Calculated properties

Within PBEsol, BeZn4S5 (R3m) (remark: without LO-TO splitting) is found to have a highest zone-center phonon of 595 cm⁻¹.

CaCu2P (I-4m2) was studied in rev-vdW-DF2, where its volume equals 18 Å³ per atom.

LiAg4H5 (I4/m) (using the LiAg4F5 cell parameters) was studied in SevenNet-l3i5 (machine-learned potential) (remark: doubtful; without LO-TO splitting), where its highest zone-center phonon equals 1114 cm⁻¹.

Within PET-OMAD-S (machine-learned potential), Ga3AlPAs3 (Pmm2) is found to have a volume of 22 Å³ per atom.

H2Sb2ZrO6 (P-3m1) was studied in r²SCANh, where its calculated band gap equals 4.6 eV.

Y3GaSe2 (Immm) (ε_biax = +2% in the (001) plane, all other strains zero) was studied in PET-OMAD-S (machine-learned potential), where its lowest optical phonon at the zone centre (negative if imaginary) equals 87.51 cm⁻¹.

Within HSE06, titanium aluminide (Pnma) is found to have a density of states within about 0.2 eV of the Fermi level of 0.340 states/eV per atom.

Within DSH, BaZrAsPO8 (Cm) (-0.8% biaxial strain in the (001) plane) is found to have a calculated smallest direct gap of 8.297 eV.

Within evGW0@r²SCAN, InCdGaF6 (P312) is found to have a calculated smallest direct gap of 6.091 eV.

Within r2SCAN, Hf2GaC (R-3m) is found to have a volume of 16 Å³ per atom.

Zn2HgPI3 (Pm) (using the Zn2HgAsI3 cell parameters) was studied in r2SCAN, where its calculated smallest direct gap equals 1.931 eV.

CaY2SbN (P4/mmm) was studied in LDA, where its calculated band gap equals 0.0 eV.

Rh4Pt (I4/m) was studied in PBEsol (remark: without LO-TO splitting), where its highest zone-center phonon equals 216 cm⁻¹.

Within r2SCAN, Ba2IrZnO6 (Fm-3m) (at a pressure of 12 GPa) (remark: not the ground state) is found to have a largest spin moment on one atom of 1.286 μB.

Within r²SCAN+SOC, V5RuGa2 (P-4m2) is found to have a density of states within about 0.2 eV of the Fermi level of 1.008 states/eV per atom.

Within r2SCAN, Cs5K3S2Se2 (Cm) (-2.4% uniaxial strain along [100]) is found to have a static dielectric constant of 7.